First-principles data

According to r2SCAN+rVV10, the (001) Ag2MgGeTe4 surface [I-42m, tetragonal] has an ionization potential of 5.2 eV. At the DFT (r2SCAN) level, the (01-12) zinc fluorozirconate surface [R-3, rhombohedral] shows an ionization potential of 9.9 eV. According to r2SCAN+rVV10, the (010) Sr2BeO3 surface [Cmce, orthorhombic] has an ionization potential of 3.2 eV. At the DFT (r2SCAN) level, the (10-2) Ta2P4O15 surface [P2_1, monoclinic] shows an ionization potential of 9.2 eV. According to r2SCAN+rVV10, the (0001) surface of Sr2Bi2S5 [P-3m1] has an ionization potential of 6.9 eV. According to DFT (r2SCAN), the (01-12) surface of Ba3SrNb2O9 [P-3m1] has an ionization potential of 5.1 eV. At the r2SCAN+rVV10 level, the (011) imiterite Ag2HgS2 surface shows an ionization potential of 5.6 eV. According to DFT (r2SCAN), the (102) SrZnAsF surface [P4/nmm, tetragonal] has an ionization potential of 3.5 eV. At the DFT (r2SCAN) level, the (110) SnSi26C27 surface [F-43m, cubic] shows an ionization potential of 5.6 eV. According to r2SCAN+rVV10, the (011) C4P2F12 surface [P2_1/c, monoclinic] has an ionization potential of 7.4 eV. According to DFT (r2SCAN), the (010) CsSnS3 surface [P-1, triclinic] has an ionization potential of 4.9 eV. At the DFT (r2SCAN) level, the (10-14) NaBiSe2 surface [R-3m, rhombohedral] shows an ionization potential of 5.0 eV. At the DFT (r2SCAN) level, the (010) Mg2HgS3 surface [Fdd2, orthorhombic] shows an ionization potential of 6.5 eV. According to DFT (r2SCAN), the (110) Cs2RbYBr6 surface [Fm-3m, cubic] has an ionization potential of 6.5 eV. At the DFT (r2SCAN) level, the (001) surface of KLiSe [P4/nmm] shows an ionization potential of 3.0 eV. According to r2SCAN+rVV10, the (10-10) La3AgSnSe7 surface [P6_3, hexagonal] has an ionization potential of 5.6 eV.